DFT results

compound & space group & system & method & result \\
\hline
Zn2Sn2As3P & C2 & (310) surface & r²SCAN+rVV10 & surface energy 0.9 J/m² \\
MnFe$_4$Ge$_3$ & #6 & double counting: fixed, bands: pbesol, kelvin: 600 & PBEsol+DMFT at 600 K with a fixed double counting, paramagnetic & paramagnet's gap by DMFT 0.0 eV; paramagnet's largest lasting local moment along one axis by DMFT 3.35 μB; largest instantaneous local moment along one axis by DMFT 3.54 μB \\
SrGe2 & Pnma & (010) surface & r2SCAN & surface energy 0.6 J/m² \\
Er$_4$RhTe$_3$ & #13 & - & r²SCAN+rVV10 & density 8.70 g/cm³; energy above competing phases 25 meV/atom; states at Fermi level 0.51 per eV per atom \\
SbB3O6 & C2 & (20-1) surface & r²SCAN+rVV10 & ionization potential 7.8 eV \\
BiSb$_3$S$_6$ & #11 & - & r²SCAN+rVV10 & shear modulus 18 GPa; Young's modulus 45 GPa \\
BiScO$_3$ & #161 & - & HSE06 & computed least direct gap 4.30 eV \\
Fe$_2$Cd & #227 & u: 6.6, double counting: fixed, bands: pbesol, kelvin: 600 & PBEsol+DMFT at 600 K with U = 6.6 eV and a fixed double counting & magnetic ions' share of the states at the poorer edge of the gap by DMFT, taken as 0 if there is no gap or a wide band sets it 0.00 % \\
Ba$_3$SiO$_5$ & #140 & - & HSE06 & computed band gap 5.0 eV \\
ordered CdSnAs$_{1.5}$P$_{0.5}$ & #5 & (11$\bar{1}$) surface plane & r²SCAN+rVV10 & surface energy 0.7 J/m² \\
K$_2$HgSe$_2$ & #139 & - & HSE06 & computed band gap 2.5 eV \\
Ba2ZnWO6 & Fm-3m & - & the RPA on the bulk modulus (on r²SCAN's orbitals) & bulk modulus by the RPA 146 GPa \\